Computed values

Crystal, Space group, System, Functional, Occupied surface-state energy relative to the VBM [eV], Bulk CBM minus lowest unoccupied surface-state energy [eV], Scalar surface stress ½ Tr f (positive if tensile) [N/m]
Sn2Ca3O7(010) surface, "Cmc2_1, orthorhombic", "outermost layer 4 O, subsurface 3 O", r2SCAN, 0.39, 0.47, 1.4